| Formula | Case | Theory | Bader charge of O (one atom 3.6 Å from the defect's centre) [e] | Bader charge of Hf (one atom 3.8 Å from the defect's centre) [e] | Bader charge of Hf (one atom 5.0 Å from the defect's centre) [e] | Bader charge of Hf (one atom 5.2 Å from the defect's centre) [e] | Bader charge of O (one atom 5.2 Å from the defect's centre) [e] |
|---|---|---|---|---|---|---|---|
| baddeleyite-type HfO2 | substitutional S on the O site next to an interstitial Cu atom (S_O–Cu_i), O site (3 × Hf, 2.04–2.14 Å), q = -1 | DFT-r2SCAN | -1.36 | 2.62 | 2.64 | 2.64 | -1.30 |